compound, system, functional, remark, result
"hydroxylated monoclinic HfO2(-111), with 2.3 terminal OH and 2.3 bridging OH per nm²", "reaction HfCp(NMe2)3 → Hf(C5H5)(NMe2)2* + NMe2* (HfCp(NMe2)3 = (cyclopentadienyl)tris(dimethylamido)hafnium), 1.31 nm² cell, gas at 10 Pa", transition-state theory on HSE06-D3(BJ)//r2SCAN+rVV10, r2SCAN+rVV10 missed its lab check on sticking probabilities; with estimated vibrations, log10 of the forward rate constant from the adsorbed state (s⁻¹) at 250 °C 9.1
a-SiO2 with an OH site density of 4.1 sites/nm², "reaction AlHMe2 → AlC2H6* + H* (AlHMe2 = hydridodimethylaluminium) at a full inhibitor layer of (dimethylamino)trimethylsilane (bound by SiMe3(NMe2) + H* → SiC3H9* + C2H7N; 2.8 per nm²), surface cell area 1.45 nm², p = 10 Pa", transition-state theory on HSE06-D3(BJ)//r2SCAN+rVV10, not checked against measurements; one patch of a glass that a learned potential made; the slab has a lower form; with estimated vibrations, "log10 of net reaction events per site per second at 150 °C, disregarding competing reactions -3.2; log10 of net reaction events per site per second at 250 °C, disregarding competing reactions -3.0; log10 of net reaction events per site per second at 350 °C, disregarding competing reactions -2.9"